r2SCAN run on orthorhombic HfTiO4 (hafnium titanate) [Cmmm, no. 65] finished: density = 7.01 g/cm³, energy above competing phases = 61 meV/atom, cohesive energy = 7.24 eV/atom [experimental value: HfTiO4 (Pbcn): density 7.21 g/cm³]
HSE06 run on tetragonal AsFSrZn [P4/nmm, no. 129] finished: formation energy = -2.0 eV per atom
r2SCAN run on orthorhombic AlBa4Si3 [Pmm2, no. 25], (010) surface plane (remark: on the BaSi side of (010), with the saddle 0.13 eV below the gas) finished: barrier to splitting gaseous NH3 in r2SCAN = 0.00 eV
r2SCAN run on orthorhombic GdTh5 [Cmmm, no. 65] finished: largest atomic moment = 7.41 μB, magnetisation = 0.00 T, size of the spin polarisation at Fermi level = 0.00 %, lead of parallel spins over the best other order = -24 meV per magnetic atom
r2SCAN+rVV10 run on tetragonal Ca2MgSr2 [I4/mmm, no. 139] finished: elongation of the equilibrium shape = 1, flatness of the equilibrium shape = 1.07, share of the equilibrium shape on its main form of face = 31 %, mean surface energy of the equilibrium shape = 0.537 J/m², formation energy of a 5 nm particle = 0.175 eV per atom, sphericity of the equilibrium shape = 0.94
r2SCAN, against HSE06's band edges run on monoclinic InNa3O3 [P2_1/c, no. 14], oxygen vacancy (V_O) finished: O vacancy's donor level below the conduction-band bottom = 1.17 eV, defect's deepest level, from the nearer band edge = 1.25 eV
r2SCAN run on monoclinic AgSb3Sn2 [Cc, no. 9], (021) surface plane finished: surface energy = 0.4 J/m²
r2SCAN, against HSE06's band edges run on m-zirconium(IV) oxide, oxygen self-interstitial (O_i) finished: defect's donor level, below the conduction-band bottom = 4.22 eV, defect's acceptor level, above the valence-band top = 2.34 eV, defect's deepest level, from the nearer band edge = 2.34 eV
r2SCAN run on tetragonal CaO2Sr [I4_1/amd, no. 141] finished: net magnetic moment = 0.0 μB per atom
r2SCAN, against HSE06's band edges run on orthorhombic Ag3S4Sb [Pmn2_1, no. 31], bismuth replacing sulfur (Bi_S) finished: defect's donor level, below the conduction-band bottom = 0.64 eV, defect's deepest level, from the nearer band edge = 0.55 eV
PBEsol run on lautite (AsCuS), (011) surface plane finished: work function = 5.0 eV
PBEsol run on tetragonal Nb5P4Pd4 [I4/m, no. 87] finished: density = 8.82 g/cm³, energy above competing phases = -1 meV/atom, states at Fermi level = 0.45 per eV per atom
r2SCAN run on GdPt2In5Sn2 [I4/mmm] finished: largest atomic moment = 7.15 μB, magnetisation = 0.00 T, size of the spin polarisation at Fermi level = 0.00 %, lead of parallel spins over the best other order = -17 meV per magnetic atom
r2SCAN run on hexagonal IrMn3 [P6_3/mmc, no. 194], (0001) surface plane finished: adsorption energy of H by r2SCAN = -0.647 eV, adsorption energy of CO by r2SCAN = -2.18 eV, adsorption energy of H less that of CO by r2SCAN = 1.53 eV
PBEsol run on cubic BN3Zr4 [Pm-3m, no. 221], Sn in dilute solid solution finished: heat of solution of Sn = 4.81 eV, heat of solution of Sn at saturation = 5.79 eV, change of volume by one atom of Sn = 2.4 Å³
r2SCAN+rVV10 run on orthorhombic Mn2O5Sr2 [Pbam, no. 55] finished: net magnetic moment = 0.0 μB per atom
HSE06 run on tetragonal O4PbTi [I4_1md, no. 109], carriers: electrons finished: electron mass in HSE06, in the lightest direction = 0.27 mₑ, electron mass in HSE06, in the heaviest direction = 0.53 mₑ, assured density-of-states mass of the electrons in HSE06 = 0.40 mₑ, complexity factor of the electrons in HSE06 = 1, assured complexity factor of the electrons in HSE06 = 1, least vertical distance from the electrons' band to the next, near its edge, in HSE06 = 0.02 eV
r2SCAN run on Ta27CN27 [Amm2], no spin finished: volume = 11 Å³ per atom
derived from a search for surface states (r2SCAN) run on monoclinic CaGe4O9 [C2, no. 5] (remark: may differ on a face or cut of like energy) finished: share of the crystal's semilocal gap that the face keeps = 73 %
r2SCAN+rVV10 run on monoclinic Mg2S3Zn [Cc, no. 9] finished: calculated least direct gap = 3.58 eV
HSE06 run on cubic Ca6HfO8 [Fm-3m, no. 225] finished: calculated least direct gap = 5.85 eV, calculated band gap with spin-orbit coupling = 5.80 eV, density = 4.19 g/cm³, energy above competing phases = 3 meV/atom
r2SCAN run on orthorhombic NiScZn [Cmcm, no. 63], (021) surface plane, non-spin-polarized finished: surface energy = 1.6 J/m²
r2SCAN run on tetragonal Be3Co [I4/mmm, no. 139] finished: volume = 8 Å³ per atom
r2SCAN+rVV10 run on tetragonal Cl2Mg2O5Ti2 [I4/mmm, no. 139] finished: formation energy = -2.9 eV per atom
r2SCAN run on hexagonal Al2MnSi [P6_3/mmc, no. 194], (0001) surface plane finished: work function = 3.7 eV
r2SCAN run on orthorhombic Ni2SiSr [Pmmn, no. 59] finished: formation energy = -0.5 eV per atom
HSE06+D3 run on AgZnInTe3 [Cm] finished: formation energy = -0.4 eV per atom
r2SCAN run on hexagonal BaGe3 [P6_3/mmc, no. 194] finished: shear modulus = 19 GPa, Young's modulus = 48 GPa
r2SCAN run on LaNi2Al3 [P6/mmm] finished: root-mean-square Fermi velocity = 5.01 10⁵ m/s, plasma frequency along a = 4.79 eV, plasma frequency along b = 4.79 eV, plasma frequency along c = 4.97 eV
r2SCAN run on monoclinic N4YZr4 [C2/m, no. 12] finished: shear modulus = 119 GPa, Young's modulus = 298 GPa
r2SCAN run on full-Heusler Fe2MnSi, (110) surface plane finished: work function = 4.7 eV
PBEsol run on stannite Cu2HgSiTe4 [I-42m] finished: density = 6.59 g/cm³, energy above competing phases = 3 meV/atom, states at Fermi level = 0.01 per eV per atom [experimental value: density 6.5416 g/cm³ (tetragonal, calculated from X-ray cell)]